First-principles data

| crystal | theory | remark | result |
|---|---|---|---|
| amorphous Nb39Hf33Zr28 oxide | r2SCAN+rVV10 | a learned potential made the glass | cv (harmonic, 500 K) 0.453 J g⁻¹ K⁻¹; cv (harmonic, 600 K) 0.469 J g⁻¹ K⁻¹ |
| amorphous Ge47Sb17Te15Se21 | r2SCAN+rVV10 | a learned potential made the glass | dens. 5.314 g/cm3; E-modulus 35.885 GPa; average coordination number Z 3.160; average bond length 2.596 Å; energy of formation 0.018 eV per atom |